Calculated properties

At the B3LYP level, CaGe3Se4 (Cm) shows a calculated energy band gap of 1.99 eV.